Calculated properties

1. intermediate in the gas-phase ligand-exchange reaction Ta(CH₃)Cl₄ + Al(CH₃)₃ → Ta(CH₃)₂Cl₃ + Al(CH₃)₂Cl, spin multiplicity 1, containing both the breaking and the forming bonds: ωB97X-D3(BJ) Ta-Cl bond length (bond that breaks during the reaction) 2.63 Å, Ta-Cl Mayer bond order (bond broken by the reaction) 0.47, Al-C bond length (bond that breaks during the reaction) 2.17 Å, Al-C Mayer bond order (bond broken by the reaction) 0.47, Ta-C internuclear distance for the bond formed in going from reactants to products 2.32 Å, Ta-C MBO (bond formed on reaction) 0.73
2. insertion reaction Ta(CH₃)₃Cl₂ + SiF₂ → Ta(SiClF₂)(CH₃)₃Cl in the gas phase: ωB97X-D3(BJ) first reactant's reacting Ta–Cl bond length 2.33 Å, BO_Mayer(Ta–Cl) of the reacting bond in reactant 1 1.11, Ta partial charge in the first reactant (Hirshfeld scheme) 0.68 e